DFT results

According to r²SCAN+rVV10, a bilayer of GaSe-type Ga2SSe (Se-Ga-Ga-S from the bottom) on ZrS2 with its upper layer shifted 5/6 of the cell's long diagonal from AbC CaaC stacking (stacking written bottom first, anion sites capitalized, strained to a common cell, AbC AbbA stacking sits at 1/3) (remark: not checked against measurements) has an energy relative to AbC AbbA stacking of 45.21 meV per unit cell, a van der Waals gap (distance between facing atomic planes) of 3.487 Å and a potential step ΔV (upper minus lower vacuum) of -106.4 mV. At the DFT (LDA) level, a bilayer of GaSe-type GaInSe2 (Se-In-Ga-Se from the bottom) on ZrSe2 in AbC CaaC stacking (sites lettered from the bottom, anions in capitals, strained to a common lattice) (remark: not checked against measurements) shows an energy relative to AbC AbbA stacking of 74.61 meV per unit cell, a van der Waals gap (distance between facing atomic planes) of 3.526 Å and a potential step ΔV (upper minus lower vacuum) of 412.5 mV.